DFT results

Calculations on the (11-20) surface of Ru3PtAl4 (R-3m) (4.2 Å film) with r2SCAN yield a mean distance to the nearest neighbour of 2.548 Å, a distance between the film's outermost nuclei of 2.138 Å and a shortest distance between two atoms of 2.542 Å.
Calculations on a (100)-oriented orthorhombic Mg2Rh3In surface (No. 65) (11.0 Å thick film) with HSE06 (remark: doubtful: it includes the strain energy of another functional's geometry) yield a surface energy of 1.71 J/m².
With r²SCAN+D3(BJ), we obtain for a neutral O interstitial in Mg2BrI3 (Pm) (24-atom cell, from the pure elements) a formation energy of -0.56 eV.
With PBEsol, we obtain for tetragonal Sr4Cu4SbAs3 (No. 107) a volume of 22.2 Å³ per atom.
With HSE06, we obtain for SrY2Te4 (Cmcm) a computed band gap of 1.13 eV.
With LDA, we obtain for the neutral K vacancy (VK) in double perovskite K2LiAlH6 (40-atom supercell, referenced to the pure elements) (remark: doubtful: it includes the strain energy of another functional's geometry) a formation energy of 3.40 eV.
With r2SCAN, we obtain for a S substitutional on Se (SSe) (site 1 of 3) in monoclinic Cr7Se8 (No. 12) (substitution level 1/16) (remark: doubtful: it includes the strain energy of another functional's geometry) a substitution energy of 0.37 eV.
Calculations on the (100) surface of Pb5SSe3Te (I4mm) (6.5 Å film) with HSE06 yield a computed smallest direct gap of 1.308 eV.
With LDA, we obtain for monoclinic Ir2Pt2Ni3 (No. 12) a net magnetic moment of 0.25 μB per atom.
Calculations on an Au substitutional on Ag (AuAg) in tetragonal AgHg2BSe4 (No. 82) (substitution level 1/4) with PBEsol+D3(BJ) (remark: doubtful: it includes the strain energy of another functional's geometry) yield a substitution energy of 0.66 eV.
With PET-OMat-S (machine-learned potential), we obtain for rhombohedral NiAl6 (No. 148) a formation energy of -0.12 eV per atom.
With SOGGA, we obtain for a (101)-oriented tetragonal Ba2LaRh surface (No. 129) (12.0 Å thick film) a work function of 2.36 eV.
With LDA, we obtain for a Pb substitutional on Ir (PbIr) in A15 Mo3Ir (25% Pb doping) a density of states within about 0.4 eV of the Fermi level of 0.915 states/eV per atom.
Calculations on rhombohedral CaPd4Ga2Al (No. 166) with PBEsol yield a bulk modulus of 89 GPa.
Calculations on the neutral Sr vacancy (VSr) in triclinic SrMg2Sn4 (No. 2) (cell size N_atoms = 28) with AM05 yield a density of states within about 0.4 eV of the Fermi level of 0.382 states/eV per atom.
With r2SCAN, we obtain for a (110)-oriented orthorhombic YNbIr2Sb2 surface (No. 31) (8.0 Å thick film) a surface energy of 1.84 J/m².
Calculations on W substituting for Cr (8-fold site) in Mo4Cr3 (I4/mmm) (1 in 15) with PET-OMat-S (machine-learned potential) yield a substitution energy of 0.03 eV.
Calculations on Ga7P3As2Sb2 (P1) with HSE06 yield a computed widest gap near the Fermi level of 1.296 eV and a computed gap between filled and empty levels of 1.296 eV.
With r2SCAN, we obtain for a neutral C interstitial defect (C_{i}) in tetragonal Hf4Mn (No. 87) (cell size N_atoms = 25) a density of states within about 0.4 eV of the Fermi level of 0.824 states/eV per atom.
With PBEsol, we obtain for a Cd substitutional on Ag (CdAg) in monoclinic RhAgTe4 (No. 10) (substitution level 1/4) a density of states within about 0.4 eV of the Fermi level of 0.430 states/eV per atom.
Calculations on a Te substitutional on Se (TeSe) in perovskite cupric selenite (No. 62) (12.5% Te doping) with mTASK yield a net spin moment of the cell of 7.978 μB and a largest spin moment on one atom of 0.692 μB.
With HSEsol+SOC, we obtain for a (001)-oriented tetragonal Sc2IrO6 surface (No. 136) (9.3 Å thick film) a density of states within about 0.2 eV of the Fermi level of 0.278 states/eV per atom.
Calculations on Y4As2PSb (Cmmm) with PET-MAD-S 1.6 (machine-learned potential) yield a bulk modulus of 71 GPa.
Calculations on neutral antisite Cr on the Al sublattice (CrAl) (next to 12 Al) in cubic CrAl7 (No. 225) (cell size N_atoms = 32) with PBEsol (remark: doubtful) yield a net spin moment of the cell of 12.44 μB.
With vdW-DF-cx, we obtain for a vanadium substitutional on Sn in trigonal Ba3HfSn2O9 (No. 164) (substitution level 1/6) a net spin moment of the cell of 1 μB and a largest spin moment on one atom of 0.939 μB.
Calculations on a Gd substitutional on Nb (GdNb) in trigonal Mg3Nb6O11 (No. 164) (substitution level 1/12) with PBEsol (remark: doubtful) yield a net spin moment of the cell of 5.25 μB and a largest spin moment on one atom of 6.604 μB.
With LDA, we obtain for a (001)-oriented monoclinic Mg2GaAl2 surface (No. 10) (6.9 Å thick film) (remark: doubtful) a work function of 4.17 eV.
Calculations on a (11-20)-oriented rhombohedral MnFeNi2 surface (No. 160) (4.9 Å thick film) with HSE06 yield a computed band gap of 0.00 eV.
Calculations on Pb substituting for In in InGa2As3 (C2221) (1 in 4) with HSE06 (remark: doubtful: it includes the strain energy of another functional's geometry) yield a substitution energy of 1.62 eV.
With r2SCAN, we obtain for RbK2Cu3As2 (R-3m) a lattice constant a of 5.788 Å and a lattice constant c of 20.71 Å.
Calculations on the (100) surface of Ba2CdP2 (Cmc21) (8.9 Å film) with HSE06 yield a computed band gap of 1.17 eV.
With HSEsol, we obtain for the (010) surface of NbRhNi (Amm2) (3.6 Å film) a computed band gap of 0.00 eV.